Simulation summary

Sn adatom on a free-standing 1H-TaS2 monolayer with a V_S2 column vacancy (top and bottom S of the same column missing), at the site where it adsorbs
functional: rev-vdW-DF2
nearest-neighbour Sn–S distance: 2.79 Å

grain boundary diffusion of Mg along the Σ5 (210)[001] symmetric tilt grain boundary in fcc Ir
functional: DFT (PBEsol)
remark: the same calculation in r2SCAN missed its lab check
Q ∥ [001] (incl. any defect formation): 3.20 eV
Q ∥ [1-20] (incl. any defect formation): 3.41 eV
minimum activation energy over directions, referenced to bulk diffusion: -1.39 eV
effective boundary activation energy with segregation, Qgb + E_seg, minus the bulk activation energy (lowest-Q direction): -1.98 eV

WBr5* → WBr4* + Br* on W-precovered, Si-terminated tetragonal WSi2(112) (18.5 W/nm²), surface cell area 1.24 nm²
functional: rev-vdW-DF2
remark: this method missed its lab check on clean surfaces' barriers; the layer is metastable; no saddle, as the path falls straight to the products; a reactant or product has no intact minimum; further bonds break past the saddle
peak energy of the proposed reaction pathway with respect to the gaseous reactant: -9.13 eV

a single Bi adatom on Si(111), with one H on each top Si atom
functional: rev-vdW-DF2
remark: the same calculation in r2SCAN+rVV10 missed its lab check on metal adatoms; it has partly or wholly broken a bond of the surface
E_ads (vs. isolated atom, negative = bound): -1.311 eV

Si2N2O in Cmc21, Al on Si's site next to Al on Si's site, charge -1, spin 1/2, about C1 symmetry, nucleus: O with 2 Si at 1.62 to 1.63 Å, 2.71 Å from the atom with the most spin
functional: hybrid DFT (HSE06)
site-projected net spin of p character (PAW sphere): 0.021 electrons

CH4 adsorbed on α-cristobalite SiO2(101) with 4.9 Si-H per nm², undissociated, 0.61 molecules/nm²
functional: HSE06-D3//r2SCAN+rVV10
remark: not checked against measurements
binding energy to the surface (negative if bound): -0.16 eV

monoclinic zirconia, C(O)–Hf(Zr) pair, net charge +4, oxygen site of coordination number 3, defect symmetry C1
functional: HSE06 at r2SCAN's lattice
remark: the structure may be metastable in r2SCAN
mean separation of the defect's carbon atom from 2 neighbouring oxygen atoms: 1.303 Å

β-ZrF4(100) slab, reaction Zr(OH)3* + F* → Zr vacancy + ZrF(OH)3(g) at a top Zr atom (originally bonded to 6 F), 1.54 nm² surface cell
functional: ωB97M-V//r2SCAN+rVV10
remark: not checked against measurements
etch product desorption energy: 4.18 eV